DFT results

Formula & Space group & Method & Result & experimental value \\
\hline
O5 Ti1 Zn3 & No. 51 & r2SCAN meta-GGA & calculated density 5.43 g/cm^3; decomposition energy ΔE$_{d}$ (compound minus competing phases) 36 meV/atom; cohesive energy per atom 4.76 eV atom⁻¹ & - \\
Ge1 Nb1 O6 Sc1 & No. 2 & r2SCAN meta-GGA & calculated density 5.29 g/cm^3; decomposition energy ΔE$_{d}$ (compound minus competing phases) 38 meV/atom & - \\
Ge1 O6 Ru1 Y1 & No. 149 & r2SCAN meta-GGA & calculated density 5.58 g/cm^3; decomposition energy ΔE$_{d}$ (compound minus competing phases) -9 meV/atom; cohesive energy per atom 5.64 eV atom⁻¹ & - \\
O5 Ra2 Rh1 & No. 62 & r2SCAN meta-GGA & calculated density 8.30 g/cm^3; decomposition energy ΔE$_{d}$ (compound minus competing phases) 25 meV/atom; cohesive energy per atom 4.67 eV atom⁻¹ & - \\
Au1 Fe1 Se3 Zn1 & No. 8 & r²SCAN+rVV10 & calculated density 6.62 g/cm^3; decomposition energy ΔE$_{d}$ (compound minus competing phases) 97 meV/atom; cohesive energy per atom 3.44 eV atom⁻¹ & - \\
LiMnAs & F-43m & r²SCAN+rVV10 & calculated density 4.26 g/cm^3; decomposition energy ΔE$_{d}$ (compound minus competing phases) 52 meV/atom; cohesive energy per atom 3.36 eV atom⁻¹ & LiMnAs (LiMnP type, P4/nmm): density 4.02 g/cm³ (measured density) \\
Au1 Ca2 Co4 Cu5 Ge4 O24 & No. 70 & r2SCAN meta-GGA & calculated density 6.70 g/cm^3; decomposition energy ΔE$_{d}$ (compound minus competing phases) 55 meV/atom; cohesive energy per atom 4.65 eV atom⁻¹ & - \\
O5 Pb1 Pd2 Ti1 & No. 65 & r2SCAN meta-GGA & calculated density 7.80 g/cm^3; cohesive energy per atom 4.95 eV atom⁻¹ & - \\
O6 Pb2 Ti1 & No. 136 & r²SCAN+rVV10 & calculated density 8.14 g/cm^3; decomposition energy ΔE$_{d}$ (compound minus competing phases) 45 meV/atom; cohesive energy per atom 4.90 eV atom⁻¹ & - \\
fluorite-type NiSi$_{2}$ & - & r2SCAN meta-GGA & calculated density 4.89 g/cm^3; decomposition energy ΔE$_{d}$ (compound minus competing phases) -30 meV/atom; cohesive energy per atom 5.01 eV atom⁻¹; density of states at the Fermi level 0.27 per eV per atom & density 4.83 g/cm³ (cubic, 298 K) \\
Sc3AsSe6 & C2/c & r²SCAN+rVV10 & calculated density 4.65 g/cm^3; decomposition energy ΔE$_{d}$ (compound minus competing phases) 7 meV/atom; cohesive energy per atom 4.70 eV atom⁻¹ & - \\
ordered Cd$_{0.2}$Zn$_{0.8}$Te & No. 82 & r2SCAN meta-GGA & calculated density 5.64 g/cm^3; decomposition energy ΔE$_{d}$ (compound minus competing phases) 4 meV/atom; cohesive energy per atom 2.39 eV atom⁻¹ & - \\